Crystal  Case  Theory  Mean bond length from Te to the ligand's O [Å]  Mean bond length from Te to oxo [Å]  Mean bond length from Te to hydroxide [Å]  Number of hydrogen bonds donated to the outer waters  Number of hydrogen bonds accepted from the outer waters
[TeO(H3SiO4)(OH)4]⁻(aq)  octahedral, singlet, ligand bound by 1 O, protonated at O ×3; ligand, in any protonation state: silicate  B3LYP-D4/C-PCM with 12 explicit outer waters  2.002  1.888  1.988  6  8